DFT results

crystal; case; theory; ⁹¹Zr nuclear quadrupole coupling constant (NQCC) [MHz]; Voronoi spin population of the atom [electrons]
baddeleyite (ZrO2); Ge-on-Zr substitution next to a Hf-on-Zr substitution (GeZr–HfZr), charge +1, spin 1/2, about C1 symmetry, nucleus: Zr with 7 O at 2.03 to 2.22 Å, 2.22 Å from the atom with the most spin; r2SCAN on HSE06 geometries; -36.2; -0.011